1. H6 Se1 Si2 [P4₃2₁2, tetragonal]: r²SCAN+rVV10 distance to the next valence band 0.00 eV
2. Cr2 Ga1 O8 Tl1 [P-3m1, trigonal]: DFT (r2SCAN) distance to the next valence band 0.08 eV
3. Ag3 Cs1 Ho2 Te5 [Cmcm, orthorhombic]: r²SCAN+rVV10 distance to the next valence band 0.08 eV
4. Ag1 Be1 F3 [C2/c, monoclinic]: DFT (r2SCAN) distance to the next valence band 0.00 eV
5. Cl2 F4 Pb1 Rb2 [I4/mmm, tetragonal]: r²SCAN+rVV10 distance to the next valence band 0.00 eV
6. Ag2CdSiSe4 [I-42m]: r²SCAN+rVV10 distance to the next valence band 0.00 eV
7. C₆H₈K₂O₈ [P2₁/c, monoclinic]: r²SCAN+rVV10 distance to the next valence band 0.00 eV
8. As2 Cs1 H2 O8 Sc1 [P2₁/c, monoclinic]: DFT (r2SCAN) distance to the next valence band 0.00 eV
9. C₃H₆IN₃S₂ [C2/c, monoclinic]: r²SCAN+rVV10 distance to the next valence band 0.02 eV
10. Ba2 O8 Sr1 V2 [R-3m, rhombohedral]: DFT (r2SCAN) distance to the next valence band 0.00 eV
11. B1 Ca3 N3 [P4/mmm, tetragonal]: DFT (r2SCAN) distance to the next valence band 0.00 eV
12. Al1 Ce1 K1 S4 [P2₁/m, monoclinic]: r²SCAN+rVV10 distance to the next valence band 0.47 eV
13. C₆H₇ClINO₄ [P-1, triclinic]: r²SCAN+rVV10 distance to the next valence band 0.01 eV
14. C₁₄H₈Br₂ [P2₁, monoclinic]: r²SCAN+rVV10 distance to the next valence band 0.00 eV
15. CsAuCl₄ (cesium tetrachloroaurate) [C2/c, monoclinic]: r²SCAN+rVV10 distance to the next valence band 0.00 eV
16. Br1 Cs1 F2 [Pnma, orthorhombic]: DFT (r2SCAN) distance to the next valence band 0.00 eV
17. Br10 Ni1 Sm6 [P-1, triclinic]: r²SCAN+rVV10 distance to the next valence band 0.10 eV
18. Rb2(PF6)Cl [C2/m]: DFT (r2SCAN) distance to the next valence band 0.09 eV
19. Br4 Cl1 In5 [R-3m, rhombohedral]: r²SCAN+rVV10 distance to the next valence band 0.56 eV
20. Br2 Cl2 Hg1 Tl2 [C2/m, monoclinic]: r²SCAN+rVV10 distance to the next valence band 0.24 eV
21. Cl3 H1 K4 [Cmmm, orthorhombic]: r²SCAN+rVV10 distance to the next valence band 2.04 eV
22. Br6 Cs1 Na1 Sn2 [R3, rhombohedral]: r²SCAN+rVV10 distance to the next valence band 1.88 eV
23. RbNbBr6 [F-43m]: r²SCAN+rVV10 distance to the next valence band 0.00 eV
24. Br1 Cl2 Cs1 Sr1 [P4/mmm, tetragonal]: r²SCAN+rVV10 distance to the next valence band 0.00 eV